[HSE12s] In4P2AsSb [P3m1], under 4 GPa: computed smallest direct gap = 0.184 eV
[r2SCAN] AuNCO [Cmcm]: computed smallest direct gap = 1.813 eV
[HSE06+D3] copper(I) dicyanamide [Cmcm], -1% (001) biaxial strain: computed smallest direct gap = 4.030 eV
[HISS+SOC] Hg4Zn3Se2Te5 [R3m] (remark: doubtful: the gap is so narrow that the bands may be crossed or inverted): computed smallest direct gap = 0.127 eV